First-principles data

## B1 NbO
DFT-r2SCAN results
magnetic moment: 0.00 Bohr magnetons per atom

## NbNi2B2 (C2/m)
DFT-r2SCAN results
magnetic moment: 0.00 Bohr magnetons per atom

## cubic perovskite SrGeO3
DFT-r2SCAN results
magnetic moment: 0.00 Bohr magnetons per atom

## NiCd2In (P6_3/mmc)
r2SCAN+rVV10 results
magnetic moment: 0.00 Bohr magnetons per atom

## YHf7O16 (Fm-3m)
r2SCAN0 results
magnetic moment: 0.00 Bohr magnetons per atom

## Ag2HgGeS4 (I-42m)
DFT-r2SCAN results
magnetic moment: 0.00 Bohr magnetons per atom

## YGa24Al7N32 (P1)
r2SCANh results
magnetic moment: 0.00 Bohr magnetons per atom

## CaMgS2 (R-3m)
r2SCAN+rVV10 results
magnetic moment: 0.00 Bohr magnetons per atom

## Mg2CdTeSe2 (Cmc21)
DFT-r2SCAN results
magnetic moment: 0.00 Bohr magnetons per atom

## MnSn2I6 (P-31m)
optB88-vdW results
remark: the magnetic order is undecided
magnetic moment: 0.56 Bohr magnetons per atom

## MgHf5N6 (C2/m)
DFT-r2SCAN results
magnetic moment: 0.00 Bohr magnetons per atom

## HfTiPd6 (P63/mmc)
MS2 results
magnetic moment: 0.00 Bohr magnetons per atom

## Sr2VO4Br (Pbcm)
DFT-r2SCAN results
magnetic moment: 0.00 Bohr magnetons per atom

## Rh3Sn2Si (P1)
DFT-r2SCAN results
magnetic moment: 0.00 Bohr magnetons per atom

## Hf2Fe7 (C2/m)
DFT-r2SCAN results
magnetic moment: 1.74 Bohr magnetons per atom

## InSbO3 (R-3)
r2SCAN+rVV10 results
magnetic moment: 0.00 Bohr magnetons per atom

## BaSiTeO6 (P312)
r2SCAN+rVV10 results
magnetic moment: 0.00 Bohr magnetons per atom

## KFeMo2O8 (C2/c)
r2SCAN+U results
magnetic moment: 0.00 Bohr magnetons per atom

## Cu8Hg3IrSi4Te8Se8 (C2)
r2SCAN+rVV10 results
magnetic moment: 0.00 Bohr magnetons per atom

## ZnBe3Se4 (I-42m)
r2SCAN+rVV10 results
magnetic moment: 0.00 Bohr magnetons per atom

## CrF3 (R-3c)
r2SCAN+U results
magnetic moment: 0.00 Bohr magnetons per atom

## Fe5(PO4)4 (P-1)
DFT-HSE06 results
magnetic moment: 0.00 Bohr magnetons per atom

## AlVO4 (P-1)
r2SCAN+U results
magnetic moment: 0.00 Bohr magnetons per atom

## La8Ti7Sb8SiO48 (P312)
DFT-HSE06 results
magnetic moment: 0.00 Bohr magnetons per atom

## Mg2Ag5Al (Pbam)
DFT (LDA) results
magnetic moment: 0.00 Bohr magnetons per atom

## Pd5PtSi (P4/mmm)
DFT-r2SCAN results
magnetic moment: 0.00 Bohr magnetons per atom

## K2Se5 (P212121)
r2SCAN+rVV10 results
magnetic moment: 0.00 Bohr magnetons per atom

## BaSrZnS3 (Pnma)
DFT-HSE06 results
magnetic moment: 0.00 Bohr magnetons per atom

## Ag2Hf(PO4)2 (P-3)
r2SCANh results
magnetic moment: 0.00 Bohr magnetons per atom

## AcAu2Cd4 (P42/mnm)
DFT-r2SCAN results
magnetic moment: 0.00 Bohr magnetons per atom

## antiperovskite Mg3SbN
DFT-HSE06 results
magnetic moment: 0.00 Bohr magnetons per atom

## Cs2CoO3 (Cmce)
DFT-r2SCAN results
magnetic moment: 0.00 Bohr magnetons per atom